First-principles data

Q: What does a mean-field microkinetic model on rev-vdW-DF2 (worse than guessing on published processes) give for thermal ALD of PtSi on Si-terminated PtSi(011) (axes b < a < c) from Pt(CH3)2(CO)2, then SiH4, then H2 (doses: 10 Pa for 2 s then 100 Pa for 10 s then 100 Pa for 10 s, with 5 s purges) (remark: this model missed its lab check; growth from the precursor alone may be false; the model has no sink for the precursor's carbon, so any that stays limits growth; saturation is unsure, as dense layers rebuild the surface; no growth of PtSi, with solid SiC favoured; that may be false, as this functional puts deposition too far uphill; not yet steady)?
A: The net GPC (Pt, 100 °C) is 0.00 atoms/nm² and the net GPC (Si, 100 °C) is 0.00 atoms/nm².